[ωB97X-D3(BJ)] gas-phase ligand exchange Ni(Me-amd)2 + AlH3 → NiH(Me-amd) + AlH2(Me-amd), Me-amd: N,N'-dimethylacetamidinate: Ni-H distance (new bond in the first product) = 1.54 Å, Ni-H Mayer bond order (new bond in the first product) = 0.98, Hirshfeld charge on the Ni in the first product = 0.29 e, Al-N distance (new bond in the second product) = 1.93 Å, Al-N Mayer bond order (new bond in the second product) = 1.31, Hirshfeld charge on the Al in the second product = 0.39 e